We ran PBE0-D3(BJ) on gaseous Ti(NMe2)3(hmds) (hmds: bis(trimethylsilyl)amido) and found that its shortest Ti-N distance (centre to ligand) is 1.897 Å, its longest Ti-N distance (centre to ligand) is 1.937 Å, its intrinsic atomic orbital charge on the central Ti is 1.34 e and its Bader charge on the central Ti is 2.13 e.
When the reaction O-InMe2* + O3 → O-InMe(OOOMe)* (oxidant's insertion; following O-H* + InMe3 → O-InMe2* + CH4; the grafted In is bonded to one O and one OH of the surface) on α-cristobalite SiO2(101) with 4.9 single silanols per nm² (1.63 nm² cell) is calculated with transition-state theory on ωB97M-V//r2SCAN+rVV10 (remark: not checked against measurements; one determinant describes ozone poorly; the surface has already gained unpaired spins), the log10 of the rate constant of crossing the barrier in s⁻¹ (from the adsorbed state, 100 °C) is 11.6, the log10 of the rate constant of crossing the barrier in s⁻¹ (from the adsorbed state, 200 °C) is 11.8, the log10 of the rate constant of crossing the barrier in s⁻¹ (from the adsorbed state, 300 °C) is 11.9 and the log10 of the rate constant of crossing the barrier in s⁻¹ (from the adsorbed state, 400 °C) is 12.0.
When a stack of α-In2Se3-type In2S3 (fourfold side up), α-In2Se3-type In2S3 (fourfold side down) and α-In2Se3-type In2S3 (fourfold side down) (bottom to top) in AcBbA BcCaB CaAbC stacking (sites lettered from the bottom, anions in capitals) is calculated with optB86b-vdW (remark: not checked against measurements), the lattice constant (fixed at the lone layer's) is 3.882 Å.
We ran HSE06 on r2SCAN geometries on molybdenum interstitial in methylated silica glass (SiCOH) with two methyls per three silicon atoms (ensemble mean over amorphous models, lowest-energy site in each) (remark: not checked against measurements; the glass is a bond-switching model) and found that its transition level above valence band (+2/+1) is 2.56 eV and its transition level above valence band (+1/0) is 4.27 eV.
When the reaction Al(iPr-amd)I* → Al(iPr-amd)* + I* on Al/Ni-terminated NiAl(110) (iPr-amd: N,N'-diisopropylacetamidinate) is calculated with r2SCAN+rVV10//rev-vdW-DF2 (remark: the same calculation in rev-vdW-DF2 missed its lab check; a bond is so stretched that an adsorbate may be little more than its pieces), the activation barrier from the adsorbed reactant is 0.22 eV.
We ran B2GP-PLYP-D3(BJ)//ωB97X-D3(BJ) on the gas-phase dissociative ionization e⁻ + GeMe2(iPr) → GeMe(iPr)⁺ + CH3 + 2 e⁻ (remark: not checked against measurements) and found that its thermochemical threshold energy at 0 K is 9.59 eV.
When the reaction Ru(chd)(CO)3 → Ru(chd)(CO)2* + CO* (Ru(chd)(CO)3 = tricarbonyl(1,3-cyclohexadiene)ruthenium) at a full inhibitor layer of butanal (bound by butanal → C4H7O* + ½ H2; 3.8 per nm²), less one molecule per cell, on bare ruthenium(0001) (1.57 nm² slab cell, gas phase at 10 Pa) is calculated with transition-state theory on rev-vdW-DF2//r2SCAN+rVV10 (remark: not checked against measurements; from a constrained structure, not a true saddle; the inhibitors move aside, over an unknown barrier; the rate leaves out the wait in a deeper state, so may be far too fast; the top may be a constrained point on the way into the layer; with estimated vibrations), the log10 of the rate constant of the reaction from the adsorbed state in s⁻¹ (250 °C) is 6.5.
We ran RPBE + transition-state theory with a kT/h prefactor on regular Zn-O bonding site near the all-amorphous interface of Al2O3 on InGaZn4O7 (0.1 Å into the amorphous InGaZn4O7 from interface 2, total charge 0, reaction: Zn-O + H2 → Zn-H + H-O) (remark: one path at one site in one model; not checked against measurements) and found that its log10 of the zero-point-corrected forward rate per second (at 125 °C) is 1.9, its log10 of the zero-point-corrected forward rate per second (at 400 °C) is 6.6, its log10 of the zero-point-corrected reverse rate per second (at 125 °C) is 2.5 and its log10 of the zero-point-corrected reverse rate per second (at 400 °C) is 7.0.
When the band of the Si-H stretch of SiH bonded to three Si (the higher in wavenumber of 2 such; 2 modes per cell) at the reacting site after the step Si-H* + Hf(NEtMe)4 → Si-Hf(NEtMe)3* + HNEtMe on Si(111), with one H on each top Si atom (1.2 nm² cell) is calculated with GGA-PBEsol (remark: the product may have lower forms), the harmonic wavenumber (intensity-weighted mean) is 2099 cm-1.
We ran B2GP-PLYP-D3(BJ)//ωB97X-D3(BJ) on gaseous Rh(MeCp)(CO) (name: carbonyl(methylcyclopentadienyl)rhodium) (remark: a ground state's spin is unsure) and found that its electronic energy of the triplet relative to the singlet is 0.33 eV.
When theta-TaN is calculated with GGA-PBEsol (remark: not checked against measurements), the product ρλ of resistivity and mean free path (constant mean free path, along a) is 154 ×10⁻¹⁶ Ω m², the product ρλ of resistivity and mean free path (constant mean free path, along c) is 270 ×10⁻¹⁶ Ω m² and the product ρλ of resistivity and mean free path (constant mean free path, averaged over directions) is 180 ×10⁻¹⁶ Ω m².
We ran r2SCAN+rVV10//rev-vdW-DF2 on SiH on Mo(111) (remark: the same calculation in rev-vdW-DF2 missed its lab check) and found that its formation energy (against SiH4(g) and H2(g)) is -2.24 eV.
When an In atom (neighbours O at 2.09, 2.18, 2.19, 2.34, 2.34 and 2.40 Å; nearest metal Ga at 2.99 Å; 5.04 Å from the defect) at an O vacancy (charge +1; the missing O was bonded to 2 In and 1 Zn; nearest metals In at 2.1 Å, Zn at 2.5 Å, In at 2.5 Å, Ga at 3.1 Å and Ga at 3.6 Å) in low-density a-InGaZnO4 (ρ = 4.75 g/cm³) is calculated with HSE06 on r2SCAN geometries (remark: a learned potential made the glass; this form is never the stable one in HSE06), the net s spin on the atom (in its PAW sphere) is 0.009 electrons, the net p spin on the atom (in its PAW sphere) is 0.006 electrons and the net d spin on the atom (in its PAW sphere) is 0.001 electrons.
We ran r2SCAN+rVV10 on one copper atom on an unsupported 1H-WS2 monolayer with two neighbouring columns of sulfur removed (adsorption minimum, periodically repeated 77-atom sheet) and found that its highest filled level relative to the vacuum (on the atom's side) is -5.26 eV and its lowest empty level relative to the vacuum (on the atom's side) is -4.85 eV.
We ran rev-vdW-DF2 on the band of the Ga-O stretch of OH bonded to Ga (the 3rd highest in wavenumber of 3 such; 2 modes per cell) on (010) facet of beta-phase Ga2O3 hydroxylated to 5.8 terminal and 5.8 bridging OH sites per nm² (slab model with a cell area of 1.4 nm²) (remark: not checked against measurements) and found that its infrared intensity (per cell, field normal to the surface) is 5.4 km/mol.
We ran HSE on germanium adatom on a free-standing trigonal-prismatic (2H) MoS2 monolayer and found that its highest stable charge is 2 e and its lowest stable charge is 0.00 e.